Computed values

formula, space group, method, remark, formation energy [eV/atom]
Zr2V4TaMoGe4, I4mm, r2SCAN meta-GGA, -, -0.53
Zr2V2C3 (zirconium vanadium carbide), C2/m, DFT (PBEsol), -, -0.77
Y3AsO6, R-3, HSE06 hybrid DFT, doubtful: it includes the strain energy of another functional's geometry, -3.00
CaNiPt3S5O3, Cm, DFT (PBEsol), not the ground state; doubtful, -0.67
HgMn2Zn2STe4, P1, SevenNet-0 (machine-learned potential), -, -0.33
SbCl5, P63/mmc, MS0, doubtful: it includes the strain energy of another functional's geometry, -0.70
CaZnO2 (calcium zinc oxide), Pmmn, HSE06 hybrid DFT, -, -2.19
Hf3GaN2, Immm, SOGGA, -, -1.16
Ti2CoNi2Si4 (titanium cobalt nickel silicide), P-3m1, HSE06 hybrid DFT, -, -0.50
Ti2InN (titanium indium nitride), R-3m, RPA@PBEsol, doubtful: it includes the strain energy of another functional's geometry, -1.07
In2Ga2SeTe3, Fmm2, optB88-vdW, doubtful: it includes the strain energy of another functional's geometry, -0.34
WMo3SSe7, Pm, rev-vdW-DF2, -, -0.69
Ti3MoCu3 intermetallic, R3m, BEEF-vdW, doubtful: it includes the strain energy of another functional's geometry, 0.12
Ge2TeSe6, P-31m, DFT-LDA, doubtful: it includes the strain energy of another functional's geometry, -0.09
C6H12N2S4, P-1, PBEsol+D3, doubtful: it includes the strain energy of another functional's geometry, -0.17
CaGa2AsPO7, R3, AM05, doubtful: it includes the strain energy of another functional's geometry, -1.82
Hg4Mg2SeTe5, Cm, PET-MAD-S 1.6 (machine-learned potential), -, -0.53
Hf3Mn3Ru4Ir2 intermetallic, P4/mmm, HSE06 hybrid DFT, -, -0.65
Al2SSe2, P-3m1, TM, doubtful: it includes the strain energy of another functional's geometry, -0.87
CaAg2SnS4 (calcium silver tin sulfide), I222, DFT (PBEsol), -, -0.68
Rb2NiCl5 (rubidium nickel chloride), I4mm, r2SCAN meta-GGA, -, -1.55
barium ruthenate (BaRuO3), P21/m, rSCAN, -, -1.90
CrBrI2, Ama2, r2SCAN meta-GGA, not the ground state; doubtful: it includes the strain energy of another functional's geometry, -0.92
W3VS6Se2, P3m1, rVV10, -, -0.82